The (311) surface of Pd5B2 (space group C2/c) was studied in r2SCAN, where its surface energy per unit area equals 1.6 J/m^2. Mo$_{2}$GeB$_{2}$ (space group No. 127) (slab: large) was studied in r2SCAN, where its energy of carbon adsorption with the regularized-restored SCAN (r²SCAN) functional equals 2.33 eV and its r²SCAN adsorption energy difference ΔE_C* − ΔE_O* equals 3.26 eV. AgCuReCl6 (space group R-3) was studied in r2SCAN+rVV10, where its largest local moment equals 1.73 Bohr magnetons, its saturation magnetization equals 0.00 T and its ferromagnetic stabilization energy relative to the lowest competing magnetic order equals -21 meV per magnetic atom. AgBiCr$_{4}$O$_{14}$ (space group No. 79) was studied in G0W0 with spin-orbit coupling, where its theoretical bandgap equals 3.2 eV. Within r2SCAN, SmCo2B2 (space group I4/mmm) (remark: 4f moments left out) is found to have a net spin moment of 0.0 μB per atom. Ti$_{3}$AlSnB$_{3}$ (space group No. 187) was studied in r2SCAN, where its mass density equals 5.09 g/cm³, its energy above the convex hull of competing phases equals 71 meV per atom, its atomisation energy per atom equals 5.67 eV/atom and its total density of states (TDOS) at E$_{F}$ equals 0.27 per eV per atom. Within r2SCAN, YScMg14 (space group Cm) is found to have a ΔH$_{f}$ of 0.0 eV/atom. The (110) surface of Mg$_{5}$SnV$_{12}$O$_{36}$ (space group No. 12) was studied in r2SCAN, where its surface energy per unit area equals 0.8 J/m^2.